Calculated properties

r2SCAN gives TiP₂ (titanium diphosphide) (P4/nmm) an interband ε2 at 3 eV of 20 and an interband ε2 at 5 eV of 14.

r2SCAN predicts that Nb₁₀Ge₆S (P3̄1m) has an interband ε2 at 0.5 eV of 92, an interband ε2 at 0.75 eV of 69, an interband ε2 at 1 eV of 49, an interband ε2 at 1.25 eV of 38, an interband ε2 at 1.5 eV of 34 and an interband ε2 at 2 eV of 21.

r2SCAN predicts that ScCu₄Si₂ (R3̄m) has an interband ε2 at 0.5 eV of 68, an interband ε2 at 0.75 eV of 47, an interband ε2 at 1 eV of 30, an interband ε2 at 1.25 eV of 20, an interband ε2 at 1.5 eV of 15 and an interband ε2 at 2 eV of 6.7.

r²SCAN+rVV10 predicts that La₂YHfAs₄ (P2/m) has an interband ε2 at 3 eV of 10 and an interband ε2 at 5 eV of 10.

r²SCAN+rVV10 gives NbNi2TeSe (Pnma) an interband ε2 at 3 eV of 12 and an interband ε2 at 5 eV of 6.7.

r2SCAN predicts that Ti₅Re₄Rh (P4/mmm) has an interband ε2 at 3 eV of 18 and an interband ε2 at 5 eV of 15.

r2SCAN predicts that La2CoInSn (P4/mmm) has an interband ε2 at 3 eV of 15 and an interband ε2 at 5 eV of 7.6.

r2SCAN gives Nb₆CoGa₂ (P6̄2m) an interband ε2 at 3 eV of 19 and an interband ε2 at 5 eV of 13.